Simulation summary

Q: What does BEEF-vdW give for the (001) surface of YFe₄Sn₆ (I4̄2m) (t_film = 14.1 Å)?
A: The magnetization M is 0.8 μ_B/atom.